{"compound": "Ag2TeO5", "space_group": "Cc", "method": "r²SCAN", "vibrational free energy (50 K) [meV/atom]": 61, "vibrational free energy (100 K) [meV/atom]": 58, "vibrational free energy (200 K) [meV/atom]": 46, "vibrational free energy (298 K) [meV/atom]": 26, "vibrational free energy (600 K) [meV/atom]": -73, "vibrational free energy (1000 K) [meV/atom]": -260}